Q: What does HSE06 give for neutral antisite Pb on the S sublattice (next to 3 Bi and 3 Pb) in Pb2Bi2S3Po2 (P-3m1) (supercell of 36 atoms)?
A: The net spin magnetization integrated over the cell is 2 μB and the largest local magnetic moment (spin contribution) is 0.283 μB.

Q: What does PBEsol give for CoPt3 (P4/mmm)?
A: The density of states within about 0.2 eV of the Fermi energy is 1.145 states/eV per atom, the mean magnitude of the group velocity on the Fermi surface is 3.786 10⁵ m/s, the degree of spin polarisation around E_F is -16.96 %, the Hill shear modulus is 102.6 GPa, the Young's modulus (Voigt–Reuss–Hill average) is 273.2 GPa and the elastic stiffness constant C11 is 469.1 GPa.

Q: What does WC give for Hf2ZrAl (P4/mmm)?
A: The density of states within about 0.4 eV of the Fermi energy is 0.820 states/eV per atom.

Task: estimate the PBEsol result for a V9Mo(100) slab (C2/m) (12.2-Å-thick slab).
Answer: calculated bandgap energy 0.00 eV

Q: What does r2SCAN give for Cu incorporated on the Zn sublattice in Rb4CdZnSn2 (C2/m) (1 of 4 replaced)?
A: The substitution energy is 0.96 eV.

Task: estimate the r2SCAN result for Zr3Zn4In2 (C2/m).
Answer: density of states within about 0.2 eV of the Fermi energy 0.403 states/eV per atom

Q: What does r2SCAN give for a neutral Ni vacancy in NiCu (P63/mmc) (36-atom cell, Cu-rich)?
A: The defect formation enthalpy ΔH_f is 1.37 eV.

Task: estimate the mBEEF result for Mg incorporated on the Ga sublattice in InGaZnO4 (R3m) (1 of 4 replaced).
Answer: net spin magnetization integrated over the cell 1 μB and largest local magnetic moment (spin contribution) 0.162 μB

Task: estimate the r²SCAN+rVV10 result for Cu incorporated on the Au sublattice in Nb2Ru2Au (P4/mbm) (1 of 6 replaced).
Answer: substitution energy 0.88 eV

Task: estimate the MACE-MPA-0 (machine-learned potential) result for Ge substituting for As in In2Al2P3As (Fmm2) (1 in 4).
Answer: substitution energy 1.20 eV

Task: estimate the PBEsol result for Al2GeSe (Pmmm).
Answer: incompressibility 74 GPa

Q: What does PET-MAD-S 1.6 (machine-learned potential) give for In8AlGaP6Sb4 (C2)?
A: The incompressibility is 57 GPa.

Q: What does PBE0 give for HfTiZr2Se2O10 (Cm)?
A: The calculated bandgap energy is 2.04 eV.

Task: estimate the mBEEF result for a film, in (100) orientation, of Pd2Au3In2 (about 9 Å thick, orientation given in the ordered crystal's axes, with tin in place of the outermost palladium).
Answer: calculated bandgap energy 0.00 eV

Task: estimate the r2SCAN result for a neutral C vacancy defect in Ti3SnC (Cmcm) (supercell of 30 atoms).
Answer: density of states within about 0.4 eV of the Fermi energy 0.743 states/eV per atom

Q: What does r2SCAN give for Cd7ZnTe8 (P3m1)?
A: The lattice parameter a is 4.589 angstrom and the cell parameter along the c axis is 30.21 angstrom.